{"compound": "monoclinic HfO2", "space_group": "P21/c", "system": "Li on Hf's site, net spin 0 μB at charge -1 and 1 μB at charge -2, in a metastable form at charge -2", "method": "DFT-r2SCAN", "remark": "one charge is never the lowest (negative U); this method missed its lab check", "charge-state transition level (-/2-) referenced to the VBM [eV]": 1.04, "charge-state transition level (-/2-) under the CBM [eV]": 3.54}
{"compound": "Cr on Mo's site beside a vacancy of S in free-standing monolayer 2H-MoS2", "method": "r²SCAN+rVV10 + SOC", "remark": "such values missed their lab check", "charge-state transition level (-/2-) referenced to the VBM [eV]": 2.42, "charge-state transition level (-/2-) under the CBM [eV]": -0.70, "vacuum-aligned ε(-1/-2) [eV]": -3.70}
{"compound": "4H-SiC", "space_group": "P63mc", "system": "vacancy of C, on the quasi-cubic site of C, net spin 0 μB at charge 0 and 1 μB at charge -1", "method": "DFT-r2SCAN", "remark": "one charge is never the lowest (negative U); this method missed its lab check", "charge-state transition level (0/-) referenced to the VBM [eV]": 2.27, "charge-state transition level (0/-) under the CBM [eV]": 0.33}
{"compound": "beta-Si3N4", "system": "point defect Sb_N, 3-fold Si-coordinated N site, mean distance 1.74 Å, total magnetic moment 1 μB for q = -3 and 0 μB for q = -4", "method": "HISS", "remark": "it has rearranged away from the named sites; one charge is never the lowest (negative U); an unsure charge correction; this method missed its lab check", "charge-state transition level (3-/4-) referenced to the VBM [eV]": 5.73, "charge-state transition level (3-/4-) under the CBM [eV]": 0.90}